Computed values

Q: What does r²SCAN give for Ir2ScAgO6 (#62)?
A: The largest atomic moment is 0.29 μB, the magnetisation is 0.00 T and the lead of parallel spins over the best other order is -4 meV per magnetic atom.

Task: estimate the r²SCAN result for SnPO4Cl (#15) (remark: the crystal is unstable).
Answer: energy to give off O2 3.13 eV per molecule

Q: What does r²SCAN give for Zr3MoN6 (R3)?
A: The volume is 12.5 Å³ per atom.

Q: What does r2SCAN+rVV10 give for WCu4Se5 (#2)?
A: The net magnetic moment is 0.00 μB per atom.

Q: What does r²SCAN give for CuLaTe2 (#14) (no spin)?
A: The volume is 28.3 Å³ per atom.

Task: estimate the r2SCAN+U result for FeMn2GeO6 (#33).
Answer: bulk modulus 149 GPa

Q: What does r2SCAN+U give for FeSr3SbO7 (#107)?
A: The shear modulus is 70 GPa and the Young's modulus is 175 GPa.

Q: What does r²SCAN give for NiCo3Cr6Si2C2 (#46)?
A: The volume is 10.5 Å³ per atom.

Q: What does r²SCAN give for Rh7Mo (#187)?
A: The net magnetic moment is 0.00 μB per atom.

Task: estimate the r²SCAN result for AlMn4Ti3H (#119).
Answer: density 5.36 g/cm³, cohesive energy 3.88 eV/atom and states at Fermi level 0.457 per eV per atom

Task: estimate the GGA-PBEsol result for V2Ru3Sb (P-3m1) (remark: the magnetic order is undecided).
Answer: net magnetic moment 0.17 μB per atom

Q: What does r²SCAN give for Sc4MgSi2 (P31m)?
A: The volume is 21.4 Å³ per atom.

Q: What does r²SCAN give for CoHfLaSi (#11)?
A: The net magnetic moment is 0.23 μB per atom.

Q: What does r2SCAN+rVV10 give for CdNa4O3 (#119)?
A: The formation energy is -1.29 eV per atom.

Task: estimate the r2SCAN+rVV10 result for NbFeTe (#216).
Answer: shear modulus 54 GPa and Young's modulus 145 GPa

Task: estimate the r²SCAN result for Pt2NiGa (I4/mmm).
Answer: shear modulus 76.3 GPa and Young's modulus 205 GPa

Task: estimate the HSE result for Fe2O3 (C2/m).
Answer: formation energy -1.73 eV per atom
In experiments on Fe2O3 (α, R-3c), the formation enthalpy is -196.5 kcal/mol (298 K).

Q: What does r²SCAN give for the (11-20) surface of AlO(NO3) (P61)?
A: The surface energy is 0.33 J/m².

Task: estimate the r2SCAN+rVV10 result for cubic GeTe (#225).
Answer: net magnetic moment 0.00 μB per atom

Task: estimate the r²SCAN result for Mo9Si (P-1).
Answer: volume 15.3 Å³ per atom

Task: estimate the r2SCAN+U result for TiAl2InO6 (#148).
Answer: formation energy -2.94 eV per atom

Q: What does HSE give for Cs4CuGaTe4 (P-1)?
A: The theoretical least direct gap is 1.80 eV.

Task: estimate the HSE result for MnF (#166).
Answer: formation energy -1.97 eV per atom

Q: What does G0W0@HSE06 give for tetragonal scheelite VBiO4 (#88)?
A: The least direct gap by G0W0 from HSE06 is 3.73 eV and the excess of the least direct gap over the band gap by G0W0 from HSE06 is 0.08 eV.